Calculated properties

| formula | system | theory | HOMO eigenvalue [eV] | energy of the lowest unoccupied molecular orbital (which may be diffuse) [eV] | solvation energy ΔE_solv in implicit solvent [kJ mol⁻¹] | μ (center-of-mass origin) [D] |
|---|---|---|---|---|---|---|
| dication [Hf(C9H6NO)(OH)(H2O)5]²⁺ in water | dodecahedral, singlet, ligand bound by 1 phenolic O and 1 ring N; ligand, in any protonation state: 8-hydroxyquinolinate | ωB97M-V/SMD//B3LYP-D4 with no outer waters | -8.251 | -0.119 | -847.7 | 16.33 |